First-principles data

Compound	Space group	Functional	Remark	Directional harmonic mean hole mass ⟨1/m_h*⟩⁻¹ [m_e]
rhombohedral As1 Ca2 P1 S6	R3, no. 146	SG4	-	1.691
cubic F6 Hf1 Mg1	Fm-3m, no. 225	MGGAC	doubtful	3.365